DFT results

When the reaction Ru(C2H5)Cp(CO)2* + O* → Ru(CH3CH)Cp(CO)2* + OH* on Ru(0001) is calculated with harmonic transition-state theory on rev-vdW-DF2 (remark: this method missed its lab check on barriers), the log10 of the forward rate constant in s⁻¹ at 200 °C, per site at unit coverages is 1.1, the log10 of the forward rate constant in s⁻¹ at 300 °C, per site at unit coverages is 3.2, the log10 of the forward rate constant in s⁻¹ at 400 °C, per site at unit coverages is 4.7 and the log10(k_rev/s⁻¹) at 300 °C, per site at unit coverages is 3.0.
We ran HSE06 on r²SCAN geometries on an O atom (bonded to 1 In, 1 Ga and 1 Zn; 2.50 Å from the defect) at an O vacancy (charge 0; the missing O was bonded to 1 In and 2 Ga; nearest metals In at 1.6 Å, Ga at 1.6 Å, Ga at 2.5 Å, Ga at 3.3 Å and Ga at 3.6 Å) in amorphous InGaZnO4 of low density (4.75 g/cm³) (remark: such values missed their lab check; a learned potential made the glass; includes a lasting rearrangement of the glass) and found that its NQCC C_Q for ¹⁷O is 5.84 MHz.
When the aqueous equilibrium [SbF2(OH)(H2O)2] ⇌ [SbF2(OH)2]⁻ + H2O + H⁺ is calculated with r²SCAN-D4/SMD//B3LYP-D4 with no outer waters and a literature proton hydration energy (remark: the same calculation in ωB97M-V/SMD missed its lab check; the method's mean absolute error on like measurements is 4.0 log units), the dissociation constant (pKa, 25 °C) is 4.0.
When a Si vacancy with added 4 H near the interface of SiO2 on Si(001) (model 3) (3.4 Å into the Si from interface 1) is calculated with DFT (r2SCAN) (remark: one site in one model; includes a wider rearrangement of the stack; not checked against measurements), the binding energy (positive if bound) relative to 4 free H atoms (Fermi level at the CBM of Si) is 11.93 eV.
When F on O's site next to a vacancy of O in monoclinic HfO2 (P21/c) (in its lowest form at each charge) is calculated with DD-r²SCAN (remark: the pair may not be bound; the supercell may bias an open shell's anisotropy; not checked against measurements), the strain derivative of the defect formation energy, dE_f/dε, for biaxial tension in the (001) plane, q = +2, E_F at the VBM is 48 meV/% and the first derivative of the defect formation energy with respect to tensile strain, [100] uniaxial stress, q = +2, Fermi level pinned at the top of the valence band is 80 meV/%.
When CuAl(110) surface (C2/m, no. 12) (outer planes as cut: Cu/Al/Cu/Al at depths of 0.0/0.2/0.6/1.0 Å, axes: 12.1 × 4.1 × 6.9 Å) is calculated with rev-vdW-DF2 (remark: not checked against measurements), the γ_surf (at mid-range chemical potentials) is 1.64 J/m2, the γ_surf (Al-poor limit) is 1.66 J/m2 and the γ_surf (Al-rich limit) is 1.62 J/m2.
When the gas-phase dissociation SiMe3(OiPr)⁺ → SiMe3⁺ + OiPr is calculated with ωB97M-V//ωB97X-D3(BJ) (remark: not checked against measurements), the ΔE_diss(0 K) is 2.13 eV.
We ran r²SCAN+rVV10 on a free-standing wurtzite (P6_3mc) GaN(10-10) slab with 6 cation layers (2×1 cell, with 3 H2O taken up on each face per 33 Å² cell) (remark: not checked against measurements) and found that its in-plane surface stress τ in the direction of the 6.37 Å cell vector (positive in tension) is 0.45 N/m, its in-plane surface stress normal to the 6.37 Å lattice vector (positive = tensile) is 0.30 N/m and its abs. shear surface stress (along the 6.37 Å cell axis) is 0.02 N/m.
We ran LAK on r²SCAN geometries on a Zn atom (neighbours O at 1.93, 1.96, 1.96 and 2.01 Å; nearest metal In at 2.98 Å; 2.66 Å from the defect) at interstitial H (charge 0; as H on metal; nearest metals In at 2.4 Å, Zn at 2.7 Å, Zn at 2.8 Å, Zn at 3.0 Å and In at 3.1 Å) in a-In–Ga–Zn–O with cation ratio In:Ga:Zn = 3:1:2 (remark: a learned potential made the glass; the structure isn't a minimum in HSE06; this form is never the stable one in HSE06) and found that its atomic s spin population ρ_s in the PAW sphere is -0.002 electrons, its n_p↑ − n_p↓ within the atomic PAW sphere is -0.002 electrons and its on-site d spin population (PAW sphere) is 0.003 electrons.
We ran RPBE on rescaled r²SCAN geometries on a substrate-free layer, 1.9 nm thick, parallel to the (110) plane of RuAl (Pm-3m, no. 221) (9 atomic layers, 300 K, current along [001]) (remark: not checked against measurements; functionals differ widely on its moments) and found that its ballistic-limit G/W (chemical potential shift Δμ = -0.2 eV) is 29.4 G₀/nm, its ballistic-limit G/W (chemical potential shift Δμ = -0.1 eV) is 29.3 G₀/nm, its ballistic-limit G/W (chemical potential shift Δμ = +0.1 eV) is 27.2 G₀/nm and its ballistic-limit G/W (chemical potential shift Δμ = +0.2 eV) is 23.2 G₀/nm.
When a surface W atom (bonded to 10 W, and to O and C of the adsorbate; 0.2 Å above the adsorbate-free surface's top heavy atom) beside intact adsorbed CO2 on pristine W(110) (coverage 0.88 per nm²) is calculated with r²SCAN on r²SCAN+rVV10 geometries (remark: at best metastable, as a reacted form is lower), the ground-state QTAIM charge of W is 0.44 e and the Bader charge on core-ionised W, counting the hole's positive charge is -0.12 e.
We ran transition-state theory on optB88-vdW//r²SCAN+rVV10 on the reaction [C2H3O2]* + Ta(NMe2)5 → NMe2* + [C2H3O2]Ta(NMe2)4 (Ta(NMe2)5 = pentakis(dimethylamido)tantalum) at a full inhibitor layer of acetic acid (bound by AcOH + OH* → C2H3O2* + H2O; 3.4 per nm²) on amorphous SiO₂ surface with an OH density of 4.1 nm⁻² (1.45 nm² cell, gas at 10 Pa) (remark: not checked against measurements; from a constrained structure, not a true saddle; one patch of a glass that a learned potential made; the slab has a lower form; with estimated vibrations) and found that its common logarithm of the forward reaction rate coefficient (per second, from the adsorbed state) at 250 °C is -8.2.